{"formula": "PdSbAs", "sg": "No. 198", "xc": "DFT (r2SCAN)", "crystal density [g/cc]": 8.13, "E_hull (compound itself excluded from the hull) [meV/atom]": 11, "cohesion energy [eV atom⁻¹]": 3.51, "DOS at E_F [per eV per atom]": 0.248}
{"formula": "CuPdS2", "sg": "No. 12", "xc": "DFT (r2SCAN)", "crystal density [g/cc]": 5.51, "E_hull (compound itself excluded from the hull) [meV/atom]": 151, "cohesion energy [eV atom⁻¹]": 3.70, "DOS at E_F [per eV per atom]": 0.30}
{"formula": "Rh2HfSi", "sg": "No. 225", "xc": "DFT (r2SCAN)", "crystal density [g/cc]": 11.46, "E_hull (compound itself excluded from the hull) [meV/atom]": 220, "cohesion energy [eV atom⁻¹]": 6.32, "DOS at E_F [per eV per atom]": 0.86}
{"formula": "Y6C3Se2", "sg": "No. 12", "xc": "rev-vdW-DF2", "crystal density [g/cc]": 5.22}
{"formula": "Sr3CuZn2", "sg": "No. 62", "xc": "DFT (r2SCAN)", "crystal density [g/cc]": 4.15, "cohesion energy [eV atom⁻¹]": 2.18, "DOS at E_F [per eV per atom]": 0.695}
{"formula": "Ti8O2N3", "sg": "C2/m", "xc": "DFT (r2SCAN)", "crystal density [g/cc]": 5.10, "E_hull (compound itself excluded from the hull) [meV/atom]": 73, "cohesion energy [eV atom⁻¹]": 6.22, "DOS at E_F [per eV per atom]": 0.57}
{"formula": "NbI3Cl", "sg": "No. 12", "xc": "r2SCAN+rVV10", "crystal density [g/cc]": 5.03, "E_hull (compound itself excluded from the hull) [meV/atom]": 49, "cohesion energy [eV atom⁻¹]": 3.26}
{"formula": "Pr2RuIrSi2", "sg": "No. 115", "xc": "DFT (r2SCAN)", "crystal density [g/cc]": 8.39, "E_hull (compound itself excluded from the hull) [meV/atom]": -2, "DOS at E_F [per eV per atom]": 0.43}
{"formula": "Nd2GeI2", "sg": "P-3m1", "xc": "HSE06+D3", "crystal density [g/cc]": 6.07, "E_hull (compound itself excluded from the hull) [meV/atom]": -12}
{"formula": "Ba2Zn3Si", "sg": "No. 69", "xc": "DFT (r2SCAN)", "crystal density [g/cc]": 4.99, "E_hull (compound itself excluded from the hull) [meV/atom]": 43, "cohesion energy [eV atom⁻¹]": 2.51, "DOS at E_F [per eV per atom]": 0.40}
{"formula": "Nd3AgGeSe7", "sg": "No. 173", "xc": "DFT (r2SCAN)", "crystal density [g/cc]": 6.36, "E_hull (compound itself excluded from the hull) [meV/atom]": -33}
{"formula": "defect chalcopyrite cobalt thiogallate", "xc": "DFT (r2SCAN)", "crystal density [g/cc]": 3.74, "E_hull (compound itself excluded from the hull) [meV/atom]": -18, "cohesion energy [eV atom⁻¹]": 3.90}
{"formula": "EuAl2S4", "sg": "Cccm", "xc": "DFT (r2SCAN)", "crystal density [g/cc]": 3.44, "E_hull (compound itself excluded from the hull) [meV/atom]": -67, "cohesion energy [eV atom⁻¹]": 4.69}
{"formula": "HfZr7", "sg": "No. 187", "xc": "DFT (r2SCAN)", "crystal density [g/cc]": 7.27, "E_hull (compound itself excluded from the hull) [meV/atom]": 24, "cohesion energy [eV atom⁻¹]": 5.76, "DOS at E_F [per eV per atom]": 0.74}
{"formula": "Zn3Cr3O8", "sg": "R-3m", "xc": "DFT (r2SCAN)", "crystal density [g/cc]": 5.50, "E_hull (compound itself excluded from the hull) [meV/atom]": 23, "cohesion energy [eV atom⁻¹]": 4.73, "DOS at E_F [per eV per atom]": 0.25}
{"formula": "Zr3Cu3Sn3H2", "sg": "No. 189", "xc": "DFT (r2SCAN)", "crystal density [g/cc]": 8.01, "E_hull (compound itself excluded from the hull) [meV/atom]": 59, "cohesion energy [eV atom⁻¹]": 4.28, "DOS at E_F [per eV per atom]": 0.33}